Simulation summary

- tetragonal Y2IrAl8 (P4/mmm): r²SCAN reflectance trough wavelength 570 nm, reflectivity at the bottom of the spectral dip 54 %
- tetragonal SrAu2Br8 (I422): r2SCAN+rVV10 m*_DOS (electrons) 1.2 m0, effective density of states at the conduction band edge at 300 K 3.3e+19 cm^-3, spacing of the two lowest CBs 0.70 eV, effective hole mass 2.6 m0, hole density-of-states effective mass 5.6 m0, 300 K effective density of valence-band states N_V 3.3e+20 cm^-3